DFT results

formula & symmetry & system & method & computed energy gap [eV] \\
\hline
Ag2Pt3Pd3 & C2/m & - & PBEsol & 0.0 \\
CaAg2AlS4 & I-42m & - & HSEsol+SOC & 0.0 \\
RbInS2 & I-4m2 & - & HSE06 & 2.7 \\
Cu2IrCo3Ba2 & Pm & - & r²SCAN+rVV10 & 0.0 \\
Li2BaAsP & I4mm & - & MS-PBEl & 0.6 \\
ZnHgBe2Se4 & P3m1 & - & r²SCAN+D4 & 1.0 \\
LaScS3 & Cmcm & - & HSE06 & 1.3 \\
C11b PdTi2 & - & - & r²SCAN-L & 0.0 \\
ZrRb2Br6 & Fm-3m & - & r²SCANh & 3.8 \\
SnCa2Se3 & P-3m1 & - & HSE06 & 1.9 \\
Al7P4SbAs2 & P1 & - & DD-r²SCANH & 2.3 \\
BiAlPAs & P-4m2 & - & MN12-SX & 0.0 \\
AuZrMgLi & F-43m & - & MS2 & 0.3 \\
Ba2SeH2 & I4/mmm & - & DD-RSH-CAM & 3.7 \\
Zn2AgAu2Ba & P-3m1 & - & WC & 0.0 \\
SnNi & P6_3/mmc & using the IrSn cell parameters & SCAN & 0.0 \\